DFT results

Within r2SCAN+rVV10, a LiGe3AsTe5(10-17) slab [#160] (remark: perhaps lowered by a distortion) is found to have a specific surface energy of 0.39 J/m².
Within r2SCAN+rVV10, a VIn31Sn16Se16(110) slab [#3] is found to have a specific surface energy of 0.50 J/m².
Within r2SCAN meta-GGA, the (001) surface of D022 VNi3 [I4/mmm] (no spin) is found to have a specific surface energy of 2.88 J/m².
Within r2SCAN meta-GGA, a LiFe6Ga6(101) slab [#71] is found to have a specific surface energy of 1.58 J/m².
a CsYSe2(0001) slab [#166] was studied in r2SCAN meta-GGA, where its specific surface energy equals 0.40 J/m².
a Nb2IrTe6(0001) slab [#162] was studied in r2SCAN+rVV10, where its specific surface energy equals 0.18 J/m².
Within r2SCAN+rVV10, a Th2Mg3Cd(20-23) slab [#194] is found to have a specific surface energy of 1.26 J/m².
Within r2SCAN meta-GGA, a Ti4As3(110) slab [#220] is found to have a specific surface energy of 1.53 J/m².
a Mg6Pb2Si(013) slab [#71] was studied in r2SCAN meta-GGA, where its specific surface energy equals 0.53 J/m².
Within r2SCAN meta-GGA, a Th5C4F(201) slab [#12] is found to have a specific surface energy of 1.12 J/m².
a Zn16NbW7O32(010) slab [#5] was studied in r2SCAN+U, where its specific surface energy equals 0.35 J/m².
a Sc11Os4(111) slab [#225] was studied in r2SCAN meta-GGA, where its specific surface energy equals 1.48 J/m².
Within r2SCAN+rVV10, a Hf4GaP(221) slab [#124] is found to have a specific surface energy of 2.51 J/m².
an Al3GeCN3(100) slab [#6] was studied in r2SCAN meta-GGA, where its specific surface energy equals 2.86 J/m².
Within GGA-PBEsol, a Zr2Si(103) slab [#140] is found to have a specific surface energy of 2.35 J/m².
Within r2SCAN meta-GGA, a Zr2CuSi2(20-1) slab [#12] is found to have a specific surface energy of 2.03 J/m².